First-principles data

r2SCAN+rVV10 predicts that monoclinic alumina(100) covered by cubic calcium sulfide (100) has a work of separation of 0.366 J/m², a shortest distance across of 2.94 Å and an interface dipole of 0.292 eV.
r2SCAN+rVV10 gives cubic silicon(100) covered by tetragonal potassium tetrachloroplatinate (111) a work of separation of 0.640 J/m², a shortest distance across of 2.16 Å and an interface dipole of -1.04 eV.
r2SCAN+rVV10 predicts that P42/mnm RuO2(100) on Pm-3n Nb3Te(110) has a work of separation of 6.23 J/m², a shortest distance across of 1.99 Å and a contact potential of 2.22 eV.
r2SCAN+rVV10 gives Im-3m Li(100) on Cmcm VB(111) a work of separation of 2.08 J/m², a shortest distance across of 2.13 Å and a contact potential of -1.64 eV.